Computed values

crystal, symmetry, case, theory, remark, ⁵⁹Co nuclear quadrupole coupling constant [MHz]
α-Al2O3, -, "Co_Al, charge +1, spin 1/2, about C3 symmetry, nucleus: Co with 6 O at 1.86 to 1.90 Å, part of the defect and with the most spin", DD-PBE0 on HSE06 geometries, not checked against measurements, 150
cubic Y2O3, Ia-3, "Co on Y's site, charge -2, spin 1, on the Y site with 6 O at a mean 2.28 Å, about C1 symmetry, nucleus: Co with 3 O at 2.01 to 2.09 Å, part of the defect and with the most spin", PBEsol on HSE06 geometries, not checked against measurements, 47.6
2H-AlN, -, "Co_Al, charge -1, spin 3/2, about C3v symmetry, nucleus: Co with 4 N at 2.02 to 2.03 Å, part of the defect and with the most spin", r2SCAN on HSE06 geometries, not checked against measurements, -7.88
hafnon (HfSiO4), -, "Co_Hf, charge 0, spin 5/2, about Cs symmetry, nucleus: Co with 6 O at 1.98 to 2.12 Å, part of the defect and with the most spin", PBEsol on HSE06 geometries, not checked against measurements, 65.1